Simulation summary

At the SevenNet-0+D3(BJ) (machine-learned potential) level, spinel CdGa2O4 shows a bulk modulus B0 of 169 GPa.